| formula | symmetry | case | theory | remark | result |
|---|---|---|---|---|---|
| Pb2ZrTiO6 | Pmm2 | +2.4% biaxial strain parallel to (001) | GGA-PBE | - | calculated direct band gap 2.391 eV |
| TaSiC2 | P3m1 | - | GGA-PBEsol | - | calculated density 7.966 g/cc; mean nearest-neighbour distance 1.959 Å; a-axis length 3.212 Å; c-axis length 10.87 Å; average Ta-site bond length (4 nearest neighbors) 2.060 Å |
| TiZr2TaSi4 | Pmm2 | +2.4% uniaxial strain along [010], other dimensions held | GGA-PBE | - | mean nearest-neighbour distance 2.668 Å; shortest Si–neighbor distance in the first coordination shell 2.618 Å; longest center-to-vertex distance in the Si coordination polyhedron 3.122 Å |
| rutile NbO2 | P42/mnm | - | RPBE | - | DOS within ~0.2 eV of EF 0.540 states/eV per atom |
| Fe2PtCo | Pmmm | - | GGA-PBE | - | magnetization M 1.82 μB/atom |
| SrPbTi2O6 | P4/mmm | - | optB88-vdW | doubtful: it includes the strain energy of another functional's geometry | formation energy from the elements -3.15 eV per atom |
| CdSnSi2O6 | C2/c | -2.4% biaxial strain parallel to (001) | r²SCAN | - | me* 1.96 m0 |
| InB2AlP4 | Amm2 | ε_[001] = +2%, uniaxial | HSE06@PBE | - | calculated direct band gap 1.182 eV |